formula & case & functional & shortest O-Ti distance from the solute [Å] & shortest O-N distance from the solute [Å] & Bader charge of the O solute [e] & Voronoi volume of the O solute [Å³] \\
\hline
O substituting for N at the Σ3 (112)[1-10] symmetric tilt grain boundary in rock-salt TiN & ground-state solute position, one solute per 0.88 nm² of boundary & r²SCAN & 2.01 & 2.43 & -1.35 & 10.7 \\